Computed values

1. interstitial H in amorphous In-Sn oxide (In:Sn = 9:1), 153-atom sample no. 4: HISS (remark: a learned potential made the glass; the activation energy is too high, to judge by measurements on In-Ga-Zn oxides) long-range migration enthalpy E$_{m}$ from the ground-state site, q = +1 1.17 eV
2. vacant O site in low-density amorphous InGaZnO$_{4}$ (mass density 4.75 g/cm³), 168-atom sample no. 8: hybrid DFT (HSE06) (remark: a learned potential made the glass; not checked against measurements; corrected for the glass's own relaxation; a lower path may be missing) long-range migration enthalpy E$_{m}$ from the ground-state site, q = +2 1.37 eV
3. interstitial H in a non-crystalline In-Si-Zn mixed oxide (In:Si:Zn = 3:1:2 by moles of metal), 145-atom sample no. 5: HSE06 (relaxed in HSE06) (remark: a learned potential made the glass; the activation energy is too high, to judge by measurements on In-Ga-Zn oxides; the highest saddle's energy is only estimated) long-range migration enthalpy E$_{m}$ from the ground-state site, q = +1 1.29 eV
4. a-In-W-O (In:W = 14:1) containing an H_i defect, 156-atom sample no. 3: HSE06 (relaxed in HSE06) (remark: a learned potential made the glass; the activation energy is too high, to judge by measurements on In-Ga-Zn oxides) long-range migration enthalpy E$_{m}$ from the ground-state site, q = +1 1.33 eV